DFT results

1. amorphous HfO2 surface bearing 6.7 OH groups per nm², reaction [C8H17S]* + Hf(NMe2)4 → NMe2* + [C8H17S]Hf(NMe2)3 (Hf(NMe2)4 = tetrakis(dimethylamido)hafnium) at a full inhibitor layer of 1-octanethiol (bound by OctSH + OH* → C8H17S* + H2O; 4.2 per nm²), 1.19 nm² slab cell, gas phase at 10 Pa: transition-state theory on ωB97M-V//r2SCAN+rVV10 (remark: not checked against measurements; a higher saddle may lie on the way; from a constrained structure, not a true saddle; one patch of a glass that a learned potential made; the separated products may be too high; with estimated vibrations) log10 of the net rate per site in s⁻¹, ignoring competing reactions (150 °C) -30.0, log10 of the net rate per site in s⁻¹, ignoring competing reactions (250 °C) -25.7, log10 of the net rate per site in s⁻¹, ignoring competing reactions (350 °C) -22.8